Calculated properties

Q: What does B2GP-PLYP-D3(BJ)//ωB97X-D3(BJ) give for the gas-phase dissociative electron attachment e⁻ + Hf(OMe)4(NHMe2) → Hf(OMe)3(NHMe2)⁻ + OCH3 (remark: not checked against measurements)?
A: The thermochemical threshold energy at 0 K is 5.23 eV.

Q: What does ωB97M-V//r2SCAN+rVV10 give for the reaction [C2H5S]* + Hf(NMe2)4 → NMe2* + [C2H5S]Hf(NMe2)3 (Hf(NMe2)4 = tetrakis(dimethylamido)hafnium) at a full inhibitor layer of ethanethiol (bound by EtSH + OH* → C2H5S* + H2O; 3.3 per nm²), less one molecule per cell, on amorphous HfO<sub>2</sub> surface bearing 6.7 OH groups per nm² (1.19 nm² surface unit cell) (remark: not checked against measurements; an unconfirmed saddle; one patch of a glass that a learned potential made)?
A: The transition-state energy (relative to the separated reactants) is -0.74 eV and the activation barrier (from the adsorbed state) is 0.60 eV.

Q: What does rev-vdW-DF2 give for C<sub>2</sub>H<sub>4</sub> on Al-terminated θ-CuAl<sub>2</sub>(001) (remark: this method missed its lab check)?
A: The adsorption energy (negative if bound) is -1.19 eV and the formation energy (against CH4(g) and H2(g)) is 1.17 eV.

Task: estimate the PBE0-D3(BJ)/SMD//B3LYP-D4 result for the aqueous-phase reaction of HF<sub>2</sub>⁻ and NH<sub>4</sub>⁺ with the silicon cluster model Si(SiH<sub>3</sub>)<sub>2</sub>(OH)-SiH<sub>3</sub> that breaks the Si–Si bond (associative mechanism, 3 additional explicit waters, preformed etchant complex at 1 mol/L) (remark: this method missed its lab check).
Answer: Gibbs energy barrier at 25 °C (largest rise from the reactants or any minimum reached first) 91.2 kJ/mol and log10 of the Eyring rate per bond in s⁻¹ (25 °C, 1 mol/L of preassociated etchant) -3.2

Q: What does r²SCAN give for the W<sub>i</sub> defect in cubic ZrN (Fm-3m, no. 225)?
A: The Bader charge of W is 0.44 e, the magnetic moment of W is 0.0 μB, the relaxation volume is 26.3 Å³, the shortest W-N distance is 2.02 Å and the shortest W-Zr distance is 2.28 Å.

Q: What does r²SCAN give for an O atom (bonded to 1 In and 2 Ga; 3.82 Å from the defect) at interstitial H (charge +1; as a hydroxyl; nearest metals Ga at 2.4 Å, In at 2.6 Å, Zn at 3.2 Å, Zn at 3.4 Å and Ga at 3.8 Å) in a-InGaZnO<sub>4</sub> (low density, 5.24 g/cc) (remark: not checked against measurements; a learned potential made the glass; the structure isn't a minimum in HSE06; without the cell's charged background, about 0.2 eV higher per unit of positive charge; with the core hole its sign may differ)?
A: The initial-state O 1s binding-energy shift (relative to its element's mean in the defect-free film) is 0.54 eV and the initial-state O 1s binding-energy shift (relative to the same atom without the defect) is 0.50 eV.

Q: What does PBE0-D3(BJ) give for the gas-phase reaction SiF3(OPh) → SiF3 + OPh (remark: not checked against measurements)?
A: The bond dissociation enthalpy at 298 K is 422.5 kJ/mol and the reaction entropy at 298 K and 1 bar is 178 J/(mol K).

Task: estimate the PBEsol + Landauer transport result for the fcc Rh(111) / 28.4 O atoms per nm² / fcc Rh(111) junction (listed from the bottom up, close-packed rows parallel, the two leads twinned) (remark: the same calculation in r2SCAN missed its lab check on sharp joins of pure metals; an idealized interface).
Answer: specific resistance 3.15 fΩ m², mean electron reflection probability 87.2 % and Landauer conductance per area 0.2768 ×10¹⁵ S/m²